{"compound": "amorphous ternary oxide containing indium and zinc in a mole ratio of 1 to 3", "system": "Zn atom (bonded to 4 O; 3.83 Å from the defect) at interstitial H (charge +1; as a hydroxyl; nearest metals Zn at 2.4 Å, Zn at 2.4 Å, Zn at 2.6 Å, Zn at 2.6 Å and In at 2.6 Å)", "method": "HSE06 on r2SCAN geometries", "remark": "such values missed their lab check; a learned potential made the glass", "electric quadrupole interaction constant C_Q(⁶⁷Zn) [MHz]": 16.1}
{"compound": "amorphous InGaZnO4 (a-InGaZnO4)", "system": "Zn atom (bonded to 5 O; to 4 O without the defect; 3.55 Å from the defect) at an O vacancy holding one H (charge -1; as H on metal; the missing O was bonded to 1 In and 2 Ga; nearest metals Ga at 1.7 Å, Ga at 1.8 Å, In at 2.4 Å, Zn at 2.8 Å and Zn at 3.2 Å)", "method": "LAK on r2SCAN geometries", "remark": "such values missed their lab check; a learned potential made the glass; metals trap two of the electrons, and in HSE06 such forms are almost never as stable as charge +1", "electric quadrupole interaction constant C_Q(⁶⁷Zn) [MHz]": 34.7}
{"compound": "amorphous Ga-Zn oxide (Ga:Zn = 1:2)", "system": "Zn atom (bonded to 4 O; to 5 O without the defect; 3.90 Å from the defect) at an O vacancy holding one H (charge +1; as H on metal; the missing O was bonded to 1 Ga and 3 Zn; nearest metals Ga at 1.8 Å, Zn at 2.0 Å, Zn at 2.3 Å, Zn at 3.1 Å and Ga at 3.4 Å)", "method": "r2SCAN meta-GGA", "remark": "such values missed their lab check; a learned potential made the glass; includes a lasting rearrangement of the glass", "electric quadrupole interaction constant C_Q(⁶⁷Zn) [MHz]": -16.7, "EFG asymmetry parameter η": 0.51}
{"compound": "amorphous ternary oxide containing indium and zinc in a mole ratio of 1 to 2", "system": "Zn atom (bonded to 5 O; 3.23 Å from the defect) at an O vacancy (charge 0; the missing O was bonded to 2 In and 1 Zn; nearest metals In at 1.6 Å, Zn at 1.6 Å, In at 2.1 Å, Zn at 2.9 Å and Zn at 3.2 Å)", "method": "LAK on r2SCAN geometries", "remark": "such values missed their lab check; a learned potential made the glass; the sign means little, as η is near 1", "electric quadrupole interaction constant C_Q(⁶⁷Zn) [MHz]": 15.2}